FeNi3B4 (Cm) by DFT (PBEsol) -> theoretical bandgap energy 0.00 eV
AlBN2 (R3m) by mBJ -> theoretical bandgap energy 4.58 eV
HfSnO4 (Cmmm), -2.25% biaxial strain in the (001) plane by GW (G0W0@PBE) -> theoretical bandgap energy 4.28 eV
Zn2HfSnO6 (R3) by r²SCAN+rVV10 -> theoretical bandgap energy 3.32 eV